CuAu-type As₂GaIn, antimony at the gallium position, spin magnetic moments of 0 and 1 μB in charge states +2 and +1, respectively by DFT-HSE06 (remark: such barriers missed their lab check, and real ones can be far lower) => E_b,n (classical, CC diagram, q = +2 before capture) 0.01 eV, Marcus activation energy for electron capture by the defect in charge state +2 0.01 eV, height of the crossing point above the initial-state minimum in the configuration coordinate diagram, hole capture at q = +1 0.14 eV, Marcus activation energy for hole capture by the defect in charge state +1 0.16 eV
normal-density amorphous SiO₂ prepared by bond switching with a single Ir interstitial, averaged over the lowest-energy site in each cell by HSE06 on r²SCAN geometries (remark: not checked against measurements; the glass is a bond-switching model) => ε(2+/1+) − E_v 2.14 eV, ε(1+/0) − E_v 3.26 eV, ε(0/1−) − E_v 5.17 eV
pristine Al(111), N atom (in C6H14N; bonded to 2 C, and to Al of the surface) of the adsorbed product of the step SiH3(NiPr2) → SiH3* + NiPr2*, coverage 0.91 × 10¹⁴ cm⁻² by r²SCAN on r²SCAN+rVV10 geometries (remark: the product may have lower forms) => Bader charge on N in the ground state -1.47 e, Bader charge on core-ionised N, counting the hole's positive charge -1.30 e, Bader electrons gained by the adsorbate upon core-hole creation (overestimates the charge transfer) 0.44
C (No. 227), interstitial carbon, charge -2, Cs symmetry, local vibrational mode: the 2nd highest of 3 found about its light atoms by DFT-r2SCAN (remark: the structure may be metastable in r2SCAN) => fraction of the mode's kinetic energy on one C atom 1.33 Å from the defect C atom 0.54, proportion of the vibrational mode's kinetic energy localised on the carbon of the defect 0.15, normalised kinetic energy distribution (KED) weight of the C atom contributing more to the mode out of 2 nearby 0.15, mode kinetic energy fraction on the smaller contributor of 2 nearby C atoms 0.13
amorphous gallium zinc oxide with an atomic Ga:Zn ratio of 1:1, Ga atom (with a share of the trapped electrons; neighbours O at 1.87, 1.88 and 2.10 Å; nearest metal Zn at 2.62 Å; 1.49 Å from the defect) at an O vacancy (charge 0; the missing O was bonded to 1 Ga and 2 Zn; nearest metals Ga at 1.5 Å, Zn at 1.6 Å, Zn at 1.8 Å, Zn at 2.9 Å and Zn at 3.8 Å) by LAK on r²SCAN geometries (remark: such values missed their lab check; a learned potential made the glass; the sign means little, as η is near 1) => C_Q(⁷¹Ga) -29.0 MHz, η (EFG) 0.98
thermal ALD of Mo on Mo(110) from MoCp2Cl2, then Zn(C2H5)2, doses: 10 Pa for 2 s then 100 Pa for 10 s, with 5 s purges by a mean-field microkinetic model on r²SCAN+rVV10//rev-vdW-DF2 (worse than guessing on published processes) (remark: this model missed its lab check; the precursor already loosens a ligand as it lands; the model has no sink for the precursor's carbon, so any that stays limits growth; no growth of Mo, with solid C favoured; that may be false, as this functional puts deposition too far uphill; not yet steady; the outcome rests on a by-product's vapour pressure, which is very unsure) => net Mo growth per cycle at 200 °C 0.00 atoms/nm²
amorphous SiO₂ with 4.1 OH/nm², band of the Si-O stretch of OH bonded to Si (mixed with the bend of OH bonded to Si; motion of the slab's own bonds; the higher in wavenumber of 2 such; one mode per cell) at the reacting site after the step O-H* + SiMe3(OEt) → O-SiMe2(OEt)* + CH4, 1.5 nm² supercell by DFT-PBEsol (remark: not checked against measurements; one small patch, and a learned potential made the glass; the product may have lower forms; rough, from few k-points) => integrated IR absorption intensity per cell, summed over both in-plane polarisations 12 km/mol
Si₀.₅Ge₀.₅(100)-p(2×2) (clean, asymmetric-dimer model), Cl atom (in Cl5Si2; bonded to Si; Cl-Si 2.10 Å) of reacted Si2Cl6 (split into Cl5Si2 (on Ge) and Cl (on Si)), coverage 0.82 × 10¹⁴ cm⁻² by r²SCAN ΔSCF on r²SCAN+rVV10 geometries (remark: its lab check passed, but had no case like this; one random arrangement of the alloy; other products may be lower) => Cl 2p3/2 core-level binding energy (CLBE, from the surface's pre-adsorption vacuum level, aligned to one measured peak) 205.22 eV
an As vacancy near the interface of pseudomorphic In0.5Al0.5As on In0.5Ga0.5As(001), 3.7 Å into the In0.5Ga0.5As from interface 1, at a site bonded to 2 Ga + 2 In by TASK (remark: one site in one model; a metastable level in HSE06; the same calculation in HSE06 missed its lab check) => +1/0 trap level above the In₀.₅Ga₀.₅As valence band edge 0.69 eV
non-crystalline In–Ga–Zn oxide with [In]:[Ga]:[Zn] = 1:4:1, Ga atom (bonded to 5 O; 2.53 Å from the defect) at interstitial H (charge +1; as a hydroxyl; nearest metals Ga at 2.5 Å, Ga at 2.5 Å, Ga at 2.8 Å, Ga at 2.8 Å and In at 3.0 Å) by DFT-r2SCAN (remark: such values missed their lab check; a learned potential made the glass) => C_Q(⁷¹Ga) -23.8 MHz, η (EFG) 0.79
Si2N2O (Cmc21), Sc on Si's site, in its lowest form at each charge by DFT-HSE06 (remark: not checked against measurements) => relaxation volume ΔV_rel of the 0 charge state 12.4 Å3
rutile O₂Ti (No. 136), tantalum at the titanium position, charge 0, spin 1/2, about C2v symmetry, nucleus: Ti with 6 O at 1.86 to 2.03 Å, 2.86 Å from the atom with the most spin, the higher in isotropic coupling's size of 2 such by r²SCAN on HSE06 geometries (remark: the defect's images may have set the spin's place) => integrated spin magnetization in the atom's Voronoi volume 0.104 electrons